Calculated properties

We ran PBEsol+U on cubic perovskite BaMoO3 and found that its density of states within about 0.4 eV of the Fermi energy is 0.398 states/eV per atom. We ran DFT-r2SCAN on a (110)-oriented tetragonal AgCu5 surface [P4/mmm] (7.5-Å-thick slab) (remark: doubtful) and found that its density of states within about 0.2 eV of the Fermi energy is 0.349 states/eV per atom. When a (010)-oriented monoclinic KCl2 surface [C2/m] (4.3-Å-thick slab) is calculated with DFT-PBEsol, the E_surf is 0.24 J m-2. We ran DFT-r2SCAN on cubic CoMn [Pm-3m] and found that its density of states within about 0.4 eV of the Fermi energy is 0.759 states/eV per atom, its spin polarization near the Fermi level is 69.74 % and its maximum local spin moment is 3.092 Bohr magnetons. We ran DFT (LDA) on Ga at the Pt position (site 2 of 5) in trigonal Pt5Cu7 [P3m1] (20% Ga-doped) and found that its density of states within about 0.4 eV of the Fermi energy is 0.477 states/eV per atom. When orthorhombic ZrRh2 [Pnma] is calculated with DFT-PBEsol, the ΔH_f is -0.73 eV per atom. When orthorhombic TiNb2Ge6 [C222] is calculated with r2SCAN+SOC, the density of states within about 0.2 eV of the Fermi energy is 0.276 states/eV per atom. When tetragonal TmPd2Si2 [I4/mmm] is calculated with BEEF-vdW, the net spin moment is 0.27 Bohr magnetons per atom. We ran MS-B86bl on the (110) surface of BaAu2Si [I41/amd] (9.4 Å film) (remark: doubtful: it includes the strain energy of another functional's geometry) and found that its E_surf is 0.46 J m-2. We ran r2SCAN+rVV10 on a (100)-oriented tetragonal ScAlN2 surface [P4/nmm] (12.3-Å-thick slab) and found that its E_vac − E_CBM is 3.02 eV. We ran DFT-PBEsol on orthorhombic HfFeP [Pnma] and found that its density of states within about 0.4 eV of the Fermi energy is 0.670 states/eV per atom. When a (100)-oriented tetragonal MnNi2Zn surface [I4/mmm] (5.6-Å-thick slab) is calculated with PBEsol+DMFT, the computed energy gap is 0.00 eV. We ran optB86b-vdW on TaMnPt2 [P4/mmm] and found that its maximum local spin moment is 2.432 Bohr magnetons. We ran DFT-PBEsol on a (001)-oriented monoclinic RhAg2F8 surface [C2/m] (8.7-Å-thick slab) and found that its computed energy gap is 0.00 eV. When a (110)-oriented orthorhombic CoCrO4 surface [Cmcm] (4.5-Å-thick slab) is calculated with r2SCAN+rVV10, the net spin moment is 0.50 Bohr magnetons per atom. When a thin (10-10)-oriented layer of Nb2Co3Sn (thickness ≈ 9 Å, indices referred to the ordered cell, Rh substituted for the outermost Co) is calculated with DFT-HSE06, the WF is 4.40 eV.